GaAl2 [P-3m1, no. 164], uniaxial strain ε = +3% along [0001] by PET-OMAD-S (machine-learned potential) => strain energy Es 2.992 meV atom⁻¹, longitudinal stress in uniaxial tension (+) or compression (−) 1.897 GPa
ordered HfSn0.5Ge0.5O4 [Cmmm, no. 65], biaxially strained by +1.5% in the (010) plane, cell otherwise fixed by PBEsol => hole eff. mass (directional harmonic avg.) 1.745 mₑ, strain energy Es 9.221 meV atom⁻¹, average in-plane normal stress (+ tensile, − compressive) 8.625 GPa
Fe2Pt3 [R-3m, no. 166], FM ordering by LDA (remark: doubtful) => enthalpy of formation 0.07 eV atom⁻¹
Ir6PbGe [P-6m2, no. 187] by PBEsol (remark: doubtful) => DOS near EF (about ±0.2 eV) 0.649 states/eV per atom
ordered Mg0.5Zn0.5GeO2 [Pm, no. 6], Pm ordering, 42% unlike pairs by MACE-MPA-0 (machine-learned potential) => energy relative to the Pm ordering with 50% unlike pairs -84.45 meV atom⁻¹
B1 ZnO by PBE+D2 (remark: doubtful: it includes the strain energy of another functional's geometry) => energy difference ΔE with respect to the wurtzite phase 144.5 meV atom⁻¹
ordered In0.8Ga0.2P0.8As0.2 [Cm, no. 8], ε_biax = +2% in the (001) plane by PBE => electron effective mass 0.04 mₑ
FeO [Fm-3m], +4.5% uniaxial strain along [111], other dimensions held by CHGNet 0.3.0 (machine-learned potential) => strain energy Es 7.707 meV atom⁻¹, longitudinal stress in uniaxial tension (+) or compression (−) 7.044 GPa
ordered Mg0.75Zn0.25O [Pm-3m, no. 221], under +2.25% shear between [001] and [110] by WC (remark: doubtful) => hole eff. mass (directional harmonic avg.) 0.946 mₑ
MoSeTe [P-6m2], -1% biaxial strain in the (0001) plane by rev-vdW-DF2 => out-of-plane strain normal to (0001) 0.523 %
Al4Sb3P [P-43m] by LDA+SOC => theoretical minimum direct band gap 0.644 eV
ordered In0.5Al0.25Ga0.25P0.75As0.25 [Amm2, no. 38] by LAK => volume 24.4 A^3/atom
LaLuIn2O6 [I-42m, no. 121], in the unit cell of LaLuSc2O6 by HSE03 => theoretical minimum direct band gap 3.797 eV
HfTiO4 [R-3m], on the lattice of HfZrO4 by PBEsol => theoretical electronic band gap 1.37 eV; vs lab value: HfTiO4 (orthorhombic, Pbcn): optical gap = 3.42 eV (film, as deposited, indirect allowed transition, XPS Hf:Ti 0.48:0.52, optical absorption)
PtSSe [P3m1, no. 156], uniaxial strain ε = -2% along [1-100] by PBE+D3(BJ) => mean ε_trans 0.882 %
ZrSSe [P3m1, no. 156] by optB88-vdW => Voigt–Reuss–Hill shear modulus 23.73 GPa, polycrystalline Young's modulus (Hill) 58.69 GPa, elastic constant C11 124.1 GPa, elastic constant C12 27.37 GPa, elastic constant C13 11.17 GPa